According to r2SCAN+D3(BJ), In2AlGa3Te5Se (Cm) has an E$_f$ of -0.46 eV/atom.
According to LDA, a Se-on-Ag substitution (Se$_{\mathrm{Ag}}$) in 3R-AgGaO$_2$ (site fraction 1/7) (remark: doubtful) has a total spin magnetic moment of the cell of 0.000 Bohr magnetons and a largest local spin magnetic moment μ$_{spin}$ of 0.000 Bohr magnetons.
At the r²SCAN level, a Ce-on-Ti substitution (Ce$_{\mathrm{Ti}}$) (12-fold site) in Ti$_5$Se$_4$ (I4/m) (site fraction 1/15) shows a mean density of states in a window of roughly ±0.4 eV centred on E$_F$ of 0.684 states/eV per atom.
According to HSE06, FeCo$_2$B(010) (Pnma) (thickness t = 16.3 Å) (remark: doubtful) has a WF of 3.92 eV.
According to MS-PBEl, a neutral S-site vacancy (V$_{\mathrm{S}}$) (site 6 of 7) in a sheet of Nb$_2$Mo$_3$S$_7$Se$_3$ (30-atom host supercell) (remark: doubtful) has a WF of 5.90 eV.
At the PBEsol level, a neutral Pt antisite on the Ga site (Pt$_{\mathrm{Ga}}$) (site 2 of 2) in MgPt$_{12}$Ga$_3$ (P4/mmm) (32-atom host supercell) shows a mean density of states in a window of roughly ±0.4 eV centred on E$_F$ of 0.765 states/eV per atom.
At the mBEEF level, Na$_2$ZrSe$_3$(010) (C2/m) (thickness t = 12.0 Å) shows an electron affinity χ of 4.71 eV.
At the PBEsol level, NbCoP(010) (Pnma) (thickness t = 3.6 Å) shows a theoretical electronic band gap of 0.00 eV.